Calculations on AlSBr in R3m with r²SCAN0 (remark: doubtful: it includes the strain energy of another functional's geometry) yield a total-energy difference E − E_P21/m of 16.93 meV per atom.